At the rev-vdW-DF2 level, the band of the O-H stretch of OH bonded to La and Si (one mode per cell) at the reacting site after the step La-O-H* + HfCl4 → La-O-HfCl3* + HCl (earlier: LaCp3 binds at O-H and loses Cp as CpH, then H2O replaces the grafted group's Cp with OH, releasing CpH (twice)) on α-cristobalite SiO$_2$(101) slab bearing 4.9 single silanols (≡Si-OH) per square nanometer of surface (cell area 1.6 nm²) (remark: not checked against measurements; the product may have lower forms) shows an out-of-plane IR intensity per cell of 2.3 km/mol.